{"compound": "As adsorbed on free-standing single-layer 2H-WS2", "method": "hybrid DFT (HSE06)", "remark": "not checked against measurements", "binding energy of the free neutral atom to the sheet (positive if bound) [eV]": 0.02}